Simulation summary

Calculations on the complex formed by a substitutional Y impurity at the Ca site and a Ca vacancy (YCa–VCa) in fluorite CaF$_{2}$ (q = -1) with r²SCAN (remark: such values missed their lab check, which had only other elements) yield a F 1s XPS binding energy shift from the pristine host (initial-state approximation, one atom 1.4 Å away from the defect center) of -0.40 eV, a F 1s XPS binding energy shift from the pristine host (initial-state approximation, one atom 1.5 Å away from the defect center) of -0.40 eV, a F 1s ΔBE (initial state, defective minus perfect crystal, 4-atom average at 3.0 Å from the defect center) of 0.06 eV, a F 1s ΔBE (initial state, defective minus perfect crystal, 4-atom average at 3.2 Å from the defect center) of -1.20 eV, a F 1s ΔBE (initial state, defective minus perfect crystal, 2-atom average at 4.0 Å from the defect center) of 0.17 eV and a Ca 2p XPS binding energy shift from the pristine host (initial-state approximation, one atom 4.2 Å away from the defect center) of -0.64 eV.